Simulation summary

hexagonal YLiO2 (P63/mmc) was studied in DFT (PBEsol), where its static k value equals 19.9.

Within DFT (r2SCAN), orthorhombic BaPb2F6 (Immm) is found to have a static k value of 27.2.

Within DFT (PBEsol), orthorhombic lanthanum scandate (+1.6% (001) biaxial strain, out-of-plane dimension fixed) is found to have a static k value of 35.4. As measured, unstrained LaScO3 (Pnma) has a static permittivity of 30 (298 K).

Within DFT (PBEsol), tetragonal SnPbTi2O6 (I4mm) (remark: doubtful: two programs disagree under PBEsol) is found to have a static k value of 45.5.

Within DFT (r2SCAN), tetragonal YInGa2N4 (I-4) (-3.6% (001) biaxial strain, out-of-plane dimension fixed) is found to have a static k value of 10.7.

Within DFT (PBEsol), monoclinic K2Li2ZrSe4 (C2/m) (remark: doubtful) is found to have a static k value of 32.0.

Within DFT (PBEsol), YAuS2 (P2/m) (remark: doubtful) is found to have a static k value of 20.1.

monoclinic CdMg3ZnS2Te3 (Cm) was studied in DFT (r2SCAN), where its static k value equals 8.7.

monoclinic AgHgPSe4 (Pc) was studied in DFT (r2SCAN), where its static k value equals 14.4.

Within r2SCAN+D4, RbCsGaF5 (Pmmm) is found to have a static k value of 5.5.

Within DFT (PBEsol), hexagonal barium bromide (P-62m) (-1.5% [1-100] uniaxial strain) is found to have a static k value of 12.1.

Within DFT (PBEsol), BaAlGaTe4 (P-42m) (remark: doubtful) is found to have a static k value of 11.8.

monoclinic La3LuN2Se2F2 (Cm) was studied in DFT (PBEsol), where its static k value equals 16.7.

monoclinic KGaSe2 (C2/c) (+0.8% (001) biaxial strain) was studied in DFT (r2SCAN), where its static k value equals 7.9.

Within DFT (r2SCAN), triclinic YLu5WO12 (P1) is found to have a static k value of 23.5.

tetragonal Ga2Te5 (digallium pentatelluride) (I4/m) (shear strain of +1.2% between the [001] and [110] directions) was studied in DFT (r2SCAN), where its static k value equals 21.6.

Within r2SCAN+D4, trigonal NaLiCdO2 (P3m1) (-3% (11-20) biaxial strain) is found to have a static k value of 9.4.

Within DFT (r2SCAN), triclinic Mg4SnGe3N8 (P1) is found to have a static k value of 9.0.

monoclinic Li2Ga2Se3Te (C2) was studied in DFT (PBEsol), where its static k value equals 9.3.

BaAg2TiF8 (P2/m) (at 8 GPa) was studied in DFT (PBEsol), where its static k value equals 9.4.

Within DFT (PBEsol), hexagonal Li2Be2PAs (P-6m2) is found to have a static k value of 25.1.

Within DFT (r2SCAN), monoclinic MgGeP2O8 (C2/m) (-1% [001] uniaxial strain) is found to have a static k value of 8.2.

Within DFT (r2SCAN), monoclinic CsGaSe2 (C2/c) is found to have a static k value of 8.2.

trigonal Sc3In2GaN6 (P3m1) (shear strain of +2.25% between the [1-100] and [0001] directions) was studied in DFT (r2SCAN), where its static k value equals 12.6.

wurtzite beryllia (P63mc) (+2% [1-100] uniaxial strain) was studied in SG4, where its static k value equals 7.2. Experimentally, unstrained BeO (P63mc) has a static permittivity of 6.7 (at 1 GHz).

Within DFT (PBEsol), trigonal ScAlPAs (P3m1) is found to have a static k value of 13.2.

tetragonal Ba2HFCl2 (P-4m2) was studied in DFT (PBEsol), where its static k value equals 8.8.

Within r2SCAN+D3(BJ)-ATM, orthorhombic Li2MgBr4 (Cmmm) is found to have a static k value of 9.0.

Within r2SCAN+D3(BJ), Mg2SiSe4 (Fd-3m) (remark: doubtful) is found to have a static k value of 12.7.

monoclinic Ag2SiSe3 (P21/c) was studied in DFT (PBEsol) (remark: doubtful), where its static k value equals 12.8.

Within DFT (PBEsol), monoclinic ZnCd2C3N6 (C2/m) is found to have a static k value of 14.2.

Lu2B2O4SeS (Cm) was studied in DFT (PBEsol), where its static k value equals 10.6.